[HSE06] BeHg3Se4 (space group I-42m): computed band gap = 0.80 eV
[HSE06] Ca6K2As (space group P-3m1): computed band gap = 0.00 eV
[HSE06] La3ThW6O24 (space group P1): computed band gap = 2.19 eV
[r²SCAN] NdCdAsO (space group R-3m) (remark: 4f levels left out): computed band gap = 1.06 eV